DFT results

When Na2LiN3C3O3 (Cm, no. 8) is calculated with SCAN (remark: doubtful: it includes the strain energy of another functional's geometry), the mixing enthalpy with respect to R3m NaNCO and R3m LiNCO is 7.004 meV per atom.